DFT results

Within r2SCAN, cubic GaIrGe (No. 216) (on the lattice of CoGaGe) is found to have a density of states within about 0.2 eV of the Fermi level of 0.441 states/eV per atom and a mean Fermi velocity of 8.821 10⁵ m/s.
Within r2SCAN, vacancy-ordered double perovskite SnCs2Cl6 is found to have a lowest optical phonon at the zone centre (negative if imaginary) of 50.58 cm⁻¹, a mean lattice thermal conductivity at 300 K of 0.542 W/(m K) and a mean lattice thermal conductivity at 300 K with a single isotope of each element of 0.544 W/(m K).
triclinic In2AlYF8 (No. 2) was studied in SCAN+rVV10 (remark: doubtful: it includes the strain energy of another functional's geometry), where its formation energy equals -3.40 eV/atom.
Within PET-OMat-S (machine-learned potential), orthorhombic NaK2IBr2 (No. 71) is found to have a formation energy of -1.69 eV/atom.
Within MACE-MPA-0 (machine-learned potential), orthorhombic RuMo (No. 59) is found to have a volume of 14.8 Å³/atom.
Within HSE06, orthorhombic Pb3SnC2Ge2 (No. 25) (-0.8% biaxial strain in the (001) plane) is found to have a density of states within about 0.2 eV of the Fermi level of 0.210 states/eV per atom, an energy relative to the unstrained cell of 1.040 meV/atom and a mean in-plane stress, positive in tension of -0.900 GPa.
Within BEEF-vdW, monoclinic Nb3Ta3As3Sb2P (No. 5) (-2.25% biaxial strain in the (001) plane) is found to have a volume of 18.0 Å³/atom.
rhombohedral BiEr2Te (No. 166) was studied in r2SCAN (remark: doubtful: the cell isn't fully relaxed), where its formation energy equals -1.68 eV/atom.
Within HSE06, hexagonal IrB (No. 194) is found to have a density of states within about 0.2 eV of the Fermi level of 0.112 states/eV per atom.
Within r2SCAN, hexagonal AlMgCu6 (No. 187) (on the lattice of Cu6ZnAl) is found to have a resistivity at 300 K of 4.7 μΩ cm.
β-TiAl2O5 (+2.4% uniaxial strain along [010]) was studied in PBEsol (remark: without LO-TO splitting), where its highest zone-center phonon equals 847 cm-1.
Within PBEsol+D3(BJ), orthorhombic GaInTe3 (No. 36) is found to have a formation energy of -0.20 eV/atom.
Within optB86b-vdW, monoclinic NiCu2SiS3Te (No. 8) is found to have a magnetic moment of 0.19 μB/atom.
monoclinic In2Ge2S7 (No. 12) was studied in r2SCAN (remark: doubtful: it relaxed to a cell whose proportions differ from the given one's by over 8%), where its volume equals 24.6 Å³/atom.
trigonal B3PAsSb (No. 156) (at 8 GPa) was studied in HSE06, where its computed smallest direct gap equals 2.560 eV.
Within SG4, rhombohedral SnCuAu2 (No. 160) (-0.5% biaxial strain in the (10-10) plane) is found to have a density of states within about 0.2 eV of the Fermi level of 0.347 states/eV per atom, a mean Fermi velocity of 9.632 10⁵ m/s, an energy relative to the unstrained cell of 0.443 meV/atom and a mean in-plane stress, positive in tension of -0.293 GPa.
LiSrCuCl3F3 (P1) was studied in TM (remark: not the ground state), where its largest spin moment on one atom equals 0.926 μB.
triclinic Pb3Sn2GeTe6 (No. 1) was studied in WC (remark: doubtful), where its hole mass (harmonic mean over directions) equals 0.082 m_e.
Within LDA, Heusler GaRu2Ti (No. 225) is found to have a volume of 13.4 Å³/atom.
tetragonal Cu2PS4 (No. 121) was studied in PBEsol (remark: without LO-TO splitting), where its highest zone-center phonon equals 505 cm-1.
orthorhombic Mg5S3SeTe (No. 44) (at 1 GPa) was studied in PBEsol (remark: without LO-TO splitting), where its highest zone-center phonon equals 377 cm-1.
orthorhombic PdBaAs2 (No. 63) was studied in PET-MAD-S 1.6 (machine-learned potential) (remark: without LO-TO splitting), where its highest zone-center phonon equals 190 cm-1.
cubic AlIrHfMg (No. 216) was studied in SCAN, where its volume equals 15.9 Å³/atom.
cubic BaFeO3 (Pm-3m) (at 6 GPa) was studied in HSE06, where its lowest optical phonon at the zone centre (negative if imaginary) equals 180.8 cm⁻¹.